Computed values

Calculations on cubic Zn3BeO4 [P-43m, cubic] with r2SCAN+rVV10 yield a density of 5.43 g/cm3 and a crystal binding energy relative to isolated atoms of 4.47 eV/atom. Calculations on trigonal Zr3Ta6PbSnC7 [P-3m1, trigonal] with r2SCAN meta-GGA yield a density of 11.53 g/cm3, a ΔE vs. competing phases of 51 meV/atom, a crystal binding energy relative to isolated atoms of 7.60 eV/atom and a density of states at the Fermi energy of 0.31 per eV per atom. Calculations on tetragonal ZnBeF4 (zinc fluoroberyllate) [I41/amd, tetragonal] with r2SCAN meta-GGA yield a density of 4.21 g/cm3, a ΔE vs. competing phases of 50 meV/atom and a crystal binding energy relative to isolated atoms of 4.46 eV/atom. Calculations on orthorhombic Tb2Te2Se [Pnma, orthorhombic] with r2SCAN+rVV10 yield a density of 7.50 g/cm3 and a ΔE vs. competing phases of 67 meV/atom. Calculations on monoclinic BaY2F8 (BYF) [C2/m, monoclinic] with r2SCAN meta-GGA yield a density of 5.04 g/cm3, a ΔE vs. competing phases of -6 meV/atom and a crystal binding energy relative to isolated atoms of 6.01 eV/atom. In the lab, it shows a density of 4.97 g/cm³ (monoclinic, single crystal). Calculations on Ba5Bi2Te2 [R-3m] with r2SCAN+rVV10 yield a density of 5.50 g/cm3, a ΔE vs. competing phases of 116 meV/atom and a crystal binding energy relative to isolated atoms of 3.87 eV/atom. Calculations on cubic ordered Li3Sb0.25As0.75 [Pm-3m, cubic] with HSE06 hybrid DFT yield a density of 2.99 g/cm3. Calculations on rhombohedral CuZrNS [R-3m, rhombohedral] with r2SCAN meta-GGA yield a density of 5.83 g/cm3, a ΔE vs. competing phases of 55 meV/atom and a crystal binding energy relative to isolated atoms of 5.60 eV/atom. Calculations on tetragonal K3SrTeBr3 [P4/mmm, tetragonal] with r2SCAN+rVV10 yield a density of 3.33 g/cm3, a ΔE vs. competing phases of 28 meV/atom and a crystal binding energy relative to isolated atoms of 3.42 eV/atom. Calculations on Ho2V2O7 [Fd-3m] with HSE06 hybrid DFT yield a density of 7.36 g/cm3 and a ΔE vs. competing phases of 49 meV/atom. Calculations on hexagonal ScH2Br [P-6m2, hexagonal] with r2SCAN meta-GGA yield a density of 3.87 g/cm3, a ΔE vs. competing phases of 13 meV/atom, a crystal binding energy relative to isolated atoms of 3.55 eV/atom and a density of states at the Fermi energy of 0.02 per eV per atom. Calculations on tetragonal LiCa7Te8F48 [I4mm, tetragonal] with r2SCAN0 yield a density of 2.92 g/cm3 and a ΔE vs. competing phases of 124 meV/atom. Calculations on tetragonal Ba2Nb5O9 [P4/mmm, tetragonal] with r2SCAN meta-GGA yield a density of 6.85 g/cm3, a ΔE vs. competing phases of -11 meV/atom, a crystal binding energy relative to isolated atoms of 6.66 eV/atom and a density of states at the Fermi energy of 0.14 per eV per atom. Calculations on rhombohedral Cs5Li6Sc36In27Te74 [R3, rhombohedral] with r2SCAN+rVV10 yield a density of 5.47 g/cm3, a ΔE vs. competing phases of 64 meV/atom, a crystal binding energy relative to isolated atoms of 3.93 eV/atom and a density of states at the Fermi energy of 0.04 per eV per atom. Calculations on orthorhombic ZnV2O4(OH)2 [Pnma, orthorhombic] with r2SCAN+U yield a density of 4.26 g/cm3 and a ΔE vs. competing phases of 17 meV/atom. With r2SCAN meta-GGA, we obtain for orthorhombic Zr3RuOs2B3 [Pmma, orthorhombic] a density of 10.89 g/cm3, a crystal binding energy relative to isolated atoms of 7.19 eV/atom and a density of states at the Fermi energy of 0.20 per eV per atom. With r2SCAN meta-GGA, we obtain for wurtz-kesterite Li2ZnSnS4 a density of 3.16 g/cm3, a ΔE vs. competing phases of -18 meV/atom and a crystal binding energy relative to isolated atoms of 3.52 eV/atom. Measurements on Li2ZnSnS4 (phase not stated) find a density of 3.173 g/cm³ (calculated from X-ray cell). Calculations on tetragonal ordered KIn0.5Ga0.5Te2 [I-42m, tetragonal] with r2SCAN+rVV10 yield a density of 4.90 g/cm3, a ΔE vs. competing phases of 2 meV/atom and a crystal binding energy relative to isolated atoms of 3.05 eV/atom. Calculations on Ag3AsS3 [P213] with r2SCAN meta-GGA yield a density of 4.90 g/cm3 and a crystal binding energy relative to isolated atoms of 3.05 eV/atom. Experiment gives Ag3AsS3 (proustite, R3c) a density of 5.57 g/cm³ (298 K). Calculations on monoclinic Co2Sn5 [C2/c, monoclinic] with r2SCAN meta-GGA yield a density of 8.46 g/cm3, a ΔE vs. competing phases of 179 meV/atom, a crystal binding energy relative to isolated atoms of 3.50 eV/atom and a density of states at the Fermi energy of 0.51 per eV per atom. Calculations on monoclinic ordered NaCuMg0.5Zn0.5Te2 [Pm, monoclinic] with r2SCAN meta-GGA yield a density of 5.04 g/cm3, a ΔE vs. competing phases of 39 meV/atom and a crystal binding energy relative to isolated atoms of 2.88 eV/atom. Calculations on Ir2Ga2Si [Pbcn] with r2SCAN meta-GGA yield a density of 12.30 g/cm3, a crystal binding energy relative to isolated atoms of 5.49 eV/atom and a density of states at the Fermi energy of 0.027 per eV per atom. With r2SCAN meta-GGA, we obtain for orthorhombic ScSi (scandium monosilicide) [Pnma, orthorhombic] a density of 3.36 g/cm3, a ΔE vs. competing phases of -76 meV/atom, a crystal binding energy relative to isolated atoms of 5.21 eV/atom and a density of states at the Fermi energy of 0.47 per eV per atom. Experimentally, ScSi (CrB type, Cmcm) has a density of 3.36 g/cm³. With r2SCAN+rVV10, we obtain for rhombohedral CsHf12In3Bi3 [R-3m, rhombohedral] a density of 11.43 g/cm3, a ΔE vs. competing phases of 8 meV/atom, a crystal binding energy relative to isolated atoms of 5.33 eV/atom and a density of states at the Fermi energy of 0.57 per eV per atom. Calculations on Mo4O7 [P-1] with r2SCAN meta-GGA yield a density of 6.95 g/cm3, a ΔE vs. competing phases of 0 meV/atom, a crystal binding energy relative to isolated atoms of 5.87 eV/atom and a density of states at the Fermi energy of 0.04 per eV per atom. Calculations on Hf7Al3B20 [P6/mmm] with r2SCAN meta-GGA yield a density of 9.01 g/cm3, a ΔE vs. competing phases of 34 meV/atom, a crystal binding energy relative to isolated atoms of 6.70 eV/atom and a density of states at the Fermi energy of 0.12 per eV per atom. With rev-vdW-DF2, we obtain for monoclinic YCI [P21/c, monoclinic] a density of 5.07 g/cm3, a ΔE vs. competing phases of 41 meV/atom and a density of states at the Fermi energy of 0.22 per eV per atom. With r2SCAN meta-GGA, we obtain for rhombohedral Zr4O2N3 [R-3m, rhombohedral] a density of 6.76 g/cm3, a ΔE vs. competing phases of 129 meV/atom, a crystal binding energy relative to isolated atoms of 7.18 eV/atom and a density of states at the Fermi energy of 0.33 per eV per atom. Calculations on monoclinic CaNb2O6 (calcium metaniobate) [P21/c, monoclinic] with r2SCAN meta-GGA yield a density of 4.78 g/cm3 and a crystal binding energy relative to isolated atoms of 6.66 eV/atom. In the lab, CaNb2O6 (orthorhombic, Pbcn) shows a density of 4.78 g/cm³ (single crystal, X-ray density, X-ray diffraction). Calculations on orthorhombic Zn3AsTe2 [Pbca, orthorhombic] with r2SCAN+rVV10 yield a density of 6.10 g/cm3, a ΔE vs. competing phases of 131 meV/atom and a crystal binding energy relative to isolated atoms of 2.48 eV/atom. Calculations on monoclinic LiCu2Mg2Be2Al3S10 [P21, monoclinic] with r2SCAN meta-GGA yield a density of 2.69 g/cm3, a ΔE vs. competing phases of 27 meV/atom and a crystal binding energy relative to isolated atoms of 4.27 eV/atom. Calculations on tetragonal InSbO4 (indium antimonate) [I41md, tetragonal] with r2SCAN meta-GGA yield a density of 6.78 g/cm3, a ΔE vs. competing phases of 39 meV/atom and a crystal binding energy relative to isolated atoms of 4.40 eV/atom. When InSbO4 (tetragonal, P42/mnm) is measured, the density is 6.89 g/cm³ (calculated from lattice parameters).